Simulation summary

r²SCAN gives Zr6WPt (I4/mmm) a formation energy of -0.20 eV per atom. GGA-PBEsol predicts that NaMgAt3 (P63/mmc) (at a pressure of 3 GPa) has a lowest optical phonon frequency at Γ (imaginary shown as negative) of -63.25 cm⁻¹.